Computed values

- Ca$_{2}$MgY [P4mm]: DFT-r2SCAN cell length a 3.814 Å, c 9.611 Å, ρ$_{calc}$ 2.297 g cm⁻³, avg. NN distance r$_{NN}$ 3.450 Å
- Ti$_{2}$TaS$_{5}$Se [P3m1]: r2SCAN+D3(BJ) cell length a 3.410 Å, c 17.45 Å, ρ$_{calc}$ 4.877 g cm⁻³, avg. NN distance r$_{NN}$ 2.445 Å, d$_{min}$(Ti–first shell) 2.413 Å, distance from titanium to the furthest atom in its first coordination sphere 2.424 Å
- TaVWRu [P4mm], -4.5% strain applied along the [110] axis: DFT-r2SCAN cell length a 3.077 Å, c 6.324 Å, ρ$_{calc}$ 14.37 g cm⁻³, avg. NN distance r$_{NN}$ 2.595 Å, d$_{min}$(W–first shell) 2.561 Å, distance from tungsten to the furthest atom in its first coordination sphere 3.310 Å
- GaPS3Se [P1]: DFT-r2SCAN cell length a 5.612 Å, lattice parameter b 5.718 Å, c 5.949 Å, ρ$_{calc}$ 3.199 g cm⁻³, avg. NN distance r$_{NN}$ 2.121 Å, avg. distance from P to its 4 NNs 2.094 Å
- TiSnS$_{4}$ [P$\bar{3}$m1], +1.5% (0001) biaxial strain: r2SCAN+D3(BJ) cell length a 3.597 Å, c 11.52 Å, ρ$_{calc}$ 3.792 g cm⁻³, avg. NN distance r$_{NN}$ 2.508 Å, d$_{min}$(S–first shell) 2.464 Å, distance from sulfur to the furthest atom in its first coordination sphere 2.552 Å
- Cu3Sn4 [C2/m]: DFT-r2SCAN cell length a 12.51 Å, lattice parameter b 4.217 Å, c 5.477 Å, ρ$_{calc}$ 8.015 g cm⁻³, avg. NN distance r$_{NN}$ 2.670 Å, angle β between the conventional lattice vectors a and c 107.3 degrees
- Ni$_{5}$GeSi [P4/mmm]: DFT-r2SCAN cell length a 3.618 Å, c 6.135 Å, ρ$_{calc}$ 8.150 g cm⁻³, avg. NN distance r$_{NN}$ 2.327 Å
- CdHgSeTe [R3m]: DFT-r2SCAN cell length a 4.505 Å, c 44.05 Å, ρ$_{calc}$ 6.688 g cm⁻³, avg. NN distance r$_{NN}$ 2.732 Å, d$_{min}$(Cd–first shell) 2.709 Å, distance from cadmium to the furthest atom in its first coordination sphere 2.848 Å
- Sc$_{3}$Co$_{2}$Ga [P4/mmm], -2.4% strain applied along the [001] axis: DFT-r2SCAN cell length a 3.221 Å, c 9.593 Å, ρ$_{calc}$ 5.381 g cm⁻³, avg. NN distance r$_{NN}$ 2.736 Å, d$_{min}$(Ga–first shell) 2.879 Å, distance from gallium to the furthest atom in its first coordination sphere 3.221 Å
- Bi$_{3}$AsSe$_{6}$ [R3m], +1% (0001) biaxial strain: r2SCAN+D3(BJ) cell length a 4.088 Å, c 57.25 Å, ρ$_{calc}$ 7.068 g cm⁻³, avg. NN distance r$_{NN}$ 2.840 Å, d$_{min}$(As–first shell) 2.698 Å, distance from arsenic to the furthest atom in its first coordination sphere 2.878 Å
- calcium tin oxide (CaSnO$_{3}$) [Cmcm]: DFT-HSE06 cell length a 3.120 Å, lattice parameter b 10.37 Å, c 7.525 Å, ρ$_{calc}$ 5.643 g cm⁻³, avg. NN distance r$_{NN}$ 2.120 Å, avg. distance from Ca to its 8 NNs 2.483 Å [experimental value: CaSnO3 (perovskite type, Pnma): density 5.572 g/cm³ (X-ray cell volume)]
- Ga$_{6}$P$_{2}$As$_{3}$Sb [P$\bar{4}$m2], +1% (001) biaxial strain: DFT-HSE06 cell length a 4.060 Å, c 16.92 Å, ρ$_{calc}$ 4.924 g cm⁻³, avg. NN distance r$_{NN}$ 2.453 Å, d$_{min}$(Sb–first shell) 2.596 Å, distance from antimony to the furthest atom in its first coordination sphere 2.596 Å
- ordered Ba$_{0.75}$Sr$_{0.25}$C$_{2}$ [C2]: DFT-HSE06 cell length a 15.48 Å, lattice parameter b 4.631 Å, c 7.525 Å, ρ$_{calc}$ 3.695 g cm⁻³, avg. NN distance r$_{NN}$ 1.798 Å, angle β between the conventional lattice vectors a and c 96.92 degrees
- In2SbBi [I-42d]: DFT-r2SCAN cell length a 6.658 Å, c 13.30 Å, ρ$_{calc}$ 6.313 g cm⁻³, avg. NN distance r$_{NN}$ 2.865 Å, avg. distance from Sb to its 4 NNs 2.848 Å
- Sc2Ni2Ge [Immm], +1% biaxial strain in the (010) plane: DFT-r2SCAN cell length a 4.052 Å, lattice parameter b 5.000 Å, c 7.821 Å, ρ$_{calc}$ 5.867 g cm⁻³, avg. NN distance r$_{NN}$ 2.508 Å, d$_{min}$(Ni–first shell) 2.359 Å
- ω-Nb [P6/mmm], +1.5% uniaxial strain along [1-100]: DFT-r2SCAN cell length a 4.931 Å, c 2.661 Å, ρ$_{calc}$ 8.353 g cm⁻³, avg. NN distance r$_{NN}$ 2.661 Å, d$_{min}$(Nb–first shell) 2.661 Å, distance from niobium to the furthest atom in its first coordination sphere 3.158 Å [experimental value: unstrained Nb (Im-3m): density 8.57 g/cm³ (at STP)]
- La$_{2}$Rh$_{4}$NiPdB$_{2}$ [I4/mmm]: DFT-r2SCAN cell length a 6.034 Å, c 8.400 Å, ρ$_{calc}$ 9.514 g cm⁻³, avg. NN distance r$_{NN}$ 2.274 Å, d$_{min}$(Ni–first shell) 2.003 Å, distance from nickel to the furthest atom in its first coordination sphere 2.003 Å
- TaNi5 [Cmmm], -1.5% biaxial strain in the (001) plane: DFT-r2SCAN cell length a 3.542 Å, lattice parameter b 10.44 Å, c 3.678 Å, ρ$_{calc}$ 11.58 g cm⁻³, avg. NN distance r$_{NN}$ 2.464 Å, d$_{min}$(Ta–first shell) 2.492 Å
- ScInN2 [Pmmn], -3% uniaxial strain along [001]: DFT-r2SCAN cell length a 3.270 Å, lattice parameter b 4.650 Å, c 6.255 Å, ρ$_{calc}$ 6.558 g cm⁻³, avg. NN distance r$_{NN}$ 2.239 Å, d$_{min}$(Sc–first shell) 2.207 Å
- La$_{2}$Rh$_{3}$Ni [R$\bar{3}$m]: DFT-PBEsol cell length a 5.404 Å, c 12.45 Å, ρ$_{calc}$ 10.20 g cm⁻³, avg. NN distance r$_{NN}$ 2.733 Å, avg. distance from Rh to its 12 NNs 2.878 Å
- Sc$_{3}$In$_{3}$GaN$_{7}$ [R3m]: DFT-r2SCAN cell length a 3.208 Å, c 54.80 Å, ρ$_{calc}$ 6.601 g cm⁻³, avg. NN distance r$_{NN}$ 2.249 Å, d$_{min}$(Ga–first shell) 2.186 Å, distance from gallium to the furthest atom in its first coordination sphere 2.188 Å
- Ga$_{2}$Al$_{2}$P$_{3}$Sb [C2], at a pressure of 1.5 GPa: DFT-HSE06 cell length a 12.50 Å, lattice parameter b 5.606 Å, c 5.605 Å, ρ$_{calc}$ 3.858 g cm⁻³, avg. NN distance r$_{NN}$ 2.390 Å, d$_{min}$(Sb–first shell) 2.577 Å
- AuCa2N [R-3m]: DFT-r2SCAN cell length a 3.643 Å, c 21.17 Å, ρ$_{calc}$ 5.960 g cm⁻³, avg. NN distance r$_{NN}$ 2.608 Å
- Zn$_{2}$Si$_{2}$PAs$_{3}$ [C2], +1% (001) biaxial strain: DFT-r2SCAN cell length a 12.23 Å, lattice parameter b 5.613 Å, c 5.507 Å, ρ$_{calc}$ 4.363 g cm⁻³, avg. NN distance r$_{NN}$ 2.339 Å, d$_{min}$(P–first shell) 2.284 Å